First-principles data

With mBEEF, we obtain for Ca2NiN2 [I4/mmm, No. 139] a largest spin moment on one atom of 1.103 μB.
With AM05, we obtain for Rb2NiF4 [I4/mmm, No. 139] (UUD spin structure) a largest spin moment on one atom of 1.653 μB and an energy relative to the parallel start of 0.089 meV per Ni atom.
With hybrid DFT (HSE06), we obtain for Ca2CoAlO6 [C2/m] (remark: doubtful: the run may have ended in a false, metastable or unconverged electronic or spin state) a largest spin moment on one atom of 0.997 μB.
With AM05, we obtain for NiAg2Mn2O6 [R3] (at 2 GPa) a largest spin moment on one atom of 2.591 μB.
Calculations on GdYO4 [Cm, No. 8] (in the LuYO4 lattice) with DD-RSH-CAM yield a largest spin moment on one atom of 6.922 μB.
Calculations on La3FeO6 [Cmc21, No. 36] (spins antiparallel between neighbouring (001) planes) with DFT-PBEsol yield a largest spin moment on one atom of 3.737 μB and an energy relative to the ferromagnetic start of -0.80 meV per Fe atom.
With rev-vdW-DF2+SOC, we obtain for HoSCl [Pmmn, No. 59] (at 2 gigapascals) a largest spin moment on one atom of 3.631 μB and a largest orbital moment on one atom, in size of 3.060 μB.
With PBEsol+U, we obtain for InFeGaF6 [C2] (spins up-up-down-down) a largest spin moment on one atom of 3.458 μB and an energy relative to the parallel start of -0.121 meV per Fe atom.